Calculated properties

compound, space group, system, functional, remark, result
Na₂WO₄, Fd3̄m, "uniaxial strain ∥ [111]: -4.5%, transverse dimensions constant", r2SCAN, doubtful, hole effective mass mh* harmonically averaged over directions 3.226 mₑ
BaSrZr2O6, Amm2, -, LDA, -, hole effective mass mh* harmonically averaged over directions 1.267 mₑ
LiNbS₃, R3c, +1.5% isotropic strain within the (0001) plane, PBE, -, hole effective mass mh* harmonically averaged over directions 0.851 mₑ; strain energy 2.082 meV atom⁻¹; average in-plane stress (tensile positive) 1.296 GPa
ordered Hf₀.₇₅Zr₀.₂₅O₂, Amm2, [010] axis strained uniaxially by -2.4%, PBEsol, -, hole effective mass mh* harmonically averaged over directions 1.129 mₑ; strain energy 5.131 meV atom⁻¹; applied uniaxial stress (σ > 0 for tension) -6.161 GPa
NaLiTaNbO₆, R3, -, PBE, -, hole effective mass mh* harmonically averaged over directions 2.850 mₑ
ordered GeS₀.₂Te₀.₈, Cm, -1.2% isotropic strain within the (001) plane, r2SCAN, -, hole effective mass mh* harmonically averaged over directions 0.237 mₑ; strain energy 1.507 meV atom⁻¹; average in-plane stress (tensile positive) -0.716 GPa
ordered Hf₀.₂₅Ti₀.₇₅O₂, C2/m, [010] axis strained uniaxially by -1.5%, PBEsol, -, hole effective mass mh* harmonically averaged over directions 3.374 mₑ; strain energy 3.109 meV atom⁻¹; applied uniaxial stress (σ > 0 for tension) -5.994 GPa
Sr₂OF₂, Cmmm, -, PBE, doubtful, hole effective mass mh* harmonically averaged over directions 3.280 mₑ